Crystal; Case; Theory; Remark; Result
clean Ru(0001) surface; "reaction HfCp(OMe)3 → C8H13HfO3* + H* (by C-H scission; HfCp(OMe)3 = (cyclopentadienyl)trimethoxohafnium) at a full inhibitor layer of acetylacetone (enol) (bound by Hacac → C5H7O2* + ½ H2; 2.5 per nm²), less one molecule per cell,, 1.57 nm² of surface per supercell"; r2SCAN+rVV10; "an unconfirmed saddle; other bonds change too"; "reacting C···H separation at the transition state 1.34 Å; reacting H···Ru separation at the transition state 1.70 Å; reacting C···Ru separation at the transition state 2.21 Å"
clean W(110) surface; "reaction MoCp2H2 → C10H11Mo* + H* (by C-H scission; MoCp2H2 = bis(cyclopentadienyl)dihydridomolybdenum) at a full inhibitor layer of acetic acid (bound by AcOH → C2H3O2* + ½ H2; 7.4 per nm²), less one molecule per cell,, 1.48 nm² of surface per supercell"; r2SCAN+rVV10; -; "reacting C···H separation at the transition state 1.98 Å; reacting H···W separation at the transition state 2.00 Å; reacting C···W separation at the transition state 3.78 Å"